{"compound": "hydroxylated (0001) surface of α-Al2O3 with a bridging OH density of 15.3 nm⁻²", "system": "C atom (in a molecule with no bond to the surface; bonded to H, 2 C and Ru; one of 10 alike) of intact adsorbed RuCp2, θ = 0.73 nm⁻²", "method": "r2SCAN+rVV10", "C–H bond length [Å]": 1.08, "internuclear distance of the carbon-carbon bond [Å]": 1.43, "C–Ru bond length [Å]": 2.18, "Δz above the uppermost heavy atom of the adsorbate-free surface [Å]": 4.2}
{"compound": "clean diamond(100) in the symmetric-dimer (2×1) structure", "system": "C atom (in C2H3O2; bonded to 3 H and C) of reacted acetic acid (split into C2H3O2 (on C) and H (on C)), θ = 0.99 nm⁻²", "method": "r2SCAN+rVV10", "remark": "other products may be lower", "C–H bond length [Å]": 1.09, "internuclear distance of the carbon-carbon bond [Å]": 1.49, "Δz above the uppermost heavy atom of the adsorbate-free surface [Å]": 2.6}